Calculated properties

formula, space group, case, theory, remark, result
Fe6PtPd, Cm, -, HSE06 hybrid DFT, -, DOS within ~0.4 eV of E_F 0.346 states/eV per atom; electron spin polarization in an energy window around E_F -54.31 %; maximum local spin moment 3.235 μB
cubic ScB12, -, 4.5 GPa, SCAN, -, DOS within ~0.4 eV of E_F 0.076 states/eV per atom
InB2N2P, P3m1, -, DFT (PBEsol), -, DOS within ~0.4 eV of E_F 0.053 states/eV per atom
MgGeSbAs, P1, -, HSE06 hybrid DFT, -, DOS within ~0.4 eV of E_F 0.103 states/eV per atom
Mn5Ga2Ge, I-4m2, "(001) biaxial strain, ε = +2%", HSE12s, not the ground state; doubtful: the result may owe much to the strain of another method's geometry, DOS within ~0.4 eV of E_F 0.395 states/eV per atom; maximum local spin moment 4.187 μB
WCu3Al2, P63/mmc, -, GAM, -, DOS within ~0.4 eV of E_F 0.504 states/eV per atom
LaCu7O12, Im-3, -, AM05, -, DOS within ~0.4 eV of E_F 0.512 states/eV per atom
Nb2WReS8, Pmm2, -, rVV10, -, DOS within ~0.4 eV of E_F 0.506 states/eV per atom; G_VRH 30.60 GPa; VRH-averaged elastic modulus E 77.62 GPa; ν_VRH 0.268
In3GaAl2PN5, Cm, -, r2SCAN meta-GGA, -, DOS within ~0.4 eV of E_F 0.047 states/eV per atom
Ba3Mg6Pt3Ag2Au, Fmm2, -, r2SCAN meta-GGA, "doubtful: the average over energy may be far from the value at the Fermi level itself, and can even change the other way", DOS within ~0.4 eV of E_F 0.421 states/eV per atom
NbMoSiC3, P3m1, -, DFT (PBEsol), -, DOS within ~0.4 eV of E_F 0.360 states/eV per atom
LuCu2O4, I4_1/a, "+2% strain along the [001] axis, no transverse cell relaxation", r2SCAN meta-GGA, -, DOS within ~0.4 eV of E_F 0.251 states/eV per atom; electron spin polarization in an energy window around E_F 87.76 %; maximum local spin moment 0.319 μB; elastic strain energy 4.678 meV per atom; uniaxial tensile stress (negative in compression) 7.825 GPa